{"formula": "Si1−xGex (x = 0.90625)/ZnS0.5Se0.3125Te0.1875 heterojunction (substrate: GaAs(110))", "xc": "HSE06+SOC", "VBM of the first layer relative to the second layer [eV]": 1.37, "calculated energy gap of the first layer [eV]": 0.745, "calculated energy gap of the second layer [eV]": 2.19}
{"formula": "NaTaO3/BaxSr1−xTiO3 (x = 0.5) heterojunction (substrate: Ba0.5Sr0.5TiO3(001))", "xc": "a dielectric-dependent hybrid+SOC", "VBM of the first layer relative to the second layer [eV]": -0.515, "calculated energy gap of the first layer [eV]": 4.22, "calculated energy gap of the second layer [eV]": 3.29}
{"formula": "GaAs/CdS heterojunction (substrate: In0.1875Ga0.8125As(110))", "xc": "HSE06+SOC", "VBM of the first layer relative to the second layer [eV]": 1.38, "calculated energy gap of the first layer [eV]": 1.04, "calculated energy gap of the second layer [eV]": 2.07}
{"formula": "β-(AlxGa1−x)2O3 (x = 0.25)/β-AlGaO3 heterojunction (substrate: β-Ga2O3(010))", "xc": "a dielectric-dependent hybrid+SOC", "remark": "this method failed a lab check: barrier for holes", "VBM of the first layer relative to the second layer [eV]": 0.0777}